GaZrMoO6 in P42nm | r²SCAN+U | highest phonon frequency 818 cm-1 | mean phonon frequency 370 cm-1 | Debye temperature of the mean phonon frequency 709 K | widest phonon gap 40 cm-1 | zero point energy 68.7 meV/atom | isochoric specific heat at 298 K 0.481 J/(g K)
α-PbO2-type GeO2, hole transport | r²SCAN+SOC | Seebeck coefficient at 900 K (doping 1e+18 per cm³) 898 μV/K | Seebeck coefficient at 900 K (doping 1e+19 per cm³) 700 μV/K | Seebeck coefficient at 900 K (doping 1e+20 per cm³) 502 μV/K | Seebeck coefficient at 900 K (doping 1e+21 per cm³) 308 μV/K
Al3Te3I in Pnma | r²SCAN+rVV10 | rms displacement at 298 K (Al, a) 0.139 Å | rms displacement at 298 K (Al, b) 0.124 Å | rms displacement at 298 K (Al, c) 0.132 Å | rms displacement at 298 K (Te, a) 0.141 Å | rms displacement at 298 K (Te, b) 0.116 Å | rms displacement at 298 K (Te, c) 0.126 Å
4H-SnS2 | r²SCAN+rVV10 | highest phonon frequency 362 cm-1 | mean phonon frequency 213 cm-1 | Debye temperature of the mean phonon frequency 408 K | widest phonon gap 10 cm-1 | zero point energy 39.5 meV/atom | isochoric specific heat at 298 K 0.370 J/(g K)
Ga2Ti5N3 in R-3m | r2SCAN | phonon-limited resistivity at 300 K 57 μΩ cm
ScTaS4 in P2/m | r²SCAN and r²SCAN+rVV10 (remark: has imaginary modes) | electronic permittivity 10.9 | refractive index 3.31 | birefringence 1.284 | reflectance below the gap 0.287 | electronic polarisability 23.3 Å³ per formula unit | highest polar longitudinal frequency 376 cm-1
CdSnAsP in Cc | r²SCAN+rVV10 and r²SCAN | elastic constant (C46) -0.1 GPa
RbBiSiS4 in P2_1/c, hole transport | r²SCAN+SOC | highest power factor over relaxation time (300 K) 11 ×10¹⁰ W/(m K² s) | highest power factor over relaxation time (600 K) 17 ×10¹⁰ W/(m K² s) | highest power factor over relaxation time (900 K) 22 ×10¹⁰ W/(m K² s)